First-principles data

1. tetragonal (P42/nmc) HfO2 with Y on 3.12% of the cation sites and H on 1.56% of the anion sites, stress-free, one quasi-random Hf31YO63H cell: r2SCAN+rVV10 ECN of Y 7.6, mean bond length around Y 2.267 angstrom, ECN of Hf 6.6, mean bond length around Hf 2.137 angstrom, ECN of O 3.3, mean bond length around O 2.141 angstrom
2. tetragonal Hf0.5Zr0.5O2:Y,P (P42/nmc, 6.25% Y and 6.25% P relative to all cations), stress-free, one quasi-random Hf14Zr14Y2P2O64 cell: r2SCAN+rVV10 (remark: the tetragonal cell is distorted, and is tetragonal only on average) ECN of Y 7.4, mean bond length around Y 2.305 angstrom, ECN of Hf 6.3, mean bond length around Hf 2.119 angstrom, ECN of Zr 6.4, mean bond length around Zr 2.137 angstrom
3. polar orthorhombic (Pca21) HfO2 with Y on 6.25% of the cation sites and Nb on 6.25% of the cation sites, clamped to the polar phase's (001) plane at 0% biaxial strain, in its own lowest orientation, one quasi-random Hf28Y2Nb2O64 cell: r2SCAN+rVV10 ECN of Y 6.8, mean bond length around Y 2.257 angstrom, ECN of Hf 6.8, mean bond length around Hf 2.132 angstrom, ECN of Nb 6.5, mean bond length around Nb 2.045 angstrom
4. antipolar orthorhombic (Pbca) HfO2 doped with 12.5 cat.% Y, charge-compensated by oxygen vacancies on 3.12% of the O sites, clamped to the polar phase's (111) plane at +2% biaxial strain, in its own lowest orientation, one quasi-random Hf28Y4O62 cell: r2SCAN+rVV10 ECN of Y 6.7, mean bond length around Y 2.292 angstrom, ECN of Hf 6.5, mean bond length around Hf 2.134 angstrom, ECN of O 3.4, mean bond length around O 2.146 angstrom